Simulation summary

compound, space group, system, method, calculated bandgap [eV]
MgZnSe2 (010), "Pmc21, no. 26", 7.1 Å slab, MS0, 2.9
La4InGa2, "R-3m, no. 166", -, HSE06, 0.0
Cu4Mo3WO14, P1, -, HSE06, 1.4
ZrVSe4, "P2/m, no. 10", -, HSE06+D3(BJ), 0.0